At the r²SCAN level, Cu3Rh4O8 (space group R-3m) shows a density of 6.48 g/cm³, an energy above the convex hull of competing phases of 54 meV per atom, an E_coh per atom of 4.52 eV per atom and an electronic density of states at the Fermi level N(EF) of 0.11 per eV per atom.
According to r²SCAN, Cs2ThUO6 (space group Fm-3m) has a mean atomic volume of 18 Å^3/atom.
At the r²SCAN level, BaSrV2O6 (space group P4/mmm) shows a ΔHf of -3.0 eV per atom.
At the r²SCAN level, Lu2Co17 (space group R-3m) shows a mean atomic volume of 12 Å^3/atom.
According to r²SCAN+U, inverse spinel NiFe2O4 (space group P4122) has a ΔHf of -1.6 eV per atom. In the lab, NiFe2O4 (trevorite, Fd-3m) shows a formation enthalpy of -1070.5 kJ/mol (298 K).
According to r²SCAN+U, BaBeCoO4 (space group P63) has a ΔHf of -2.2 eV per atom.
At the r²SCAN level, BaRh6P4 (space group I4/mmm) shows a theoretical band gap of 0.0 eV.
At the HSE06 level, Ca2NbO4 (space group Cmmm) shows a theoretical minimum vertical gap between the valence and conduction bands of 0.82 eV.
According to r²SCAN, YCuTe2 (space group P2/m) has a density of 6.03 g/cm³, an energy above the convex hull of competing phases of 19 meV per atom and an E_coh per atom of 4.20 eV per atom.
At the r²SCAN level, RbZn4TlSb4 (space group I4) shows a mean atomic volume of 27 Å^3/atom.
According to r²SCAN, LuCrO3 (space group Pnma) has a magnetization M of 0.0 μB/atom.
At the PBE level, LiLa2NbO6 (space group P21/c) shows a magnetization M of 0.0 μB/atom.